Computed values

| Crystal | Case | Method | Remark | Reaction energy with the products still adsorbed, referenced to the separated reactants [eV] | Reaction energy from the separated reactants to the separated products [eV] |
|---|---|---|---|---|---|
| clean TiN(100) surface | reaction [C4H9S]* + WOCl4 → Cl* + [C4H9S]WOCl3* at a full inhibitor layer of butanethiol (bound by BuSH → C4H9S* + ½ H2; 5.6 per nm²), less one molecule per cell,, 1.78 nm² supercell | r²SCAN+rVV10 | not checked against measurements; other bonds change too; the reference layer relaxed to a lower form | -1.82 | 0.51 |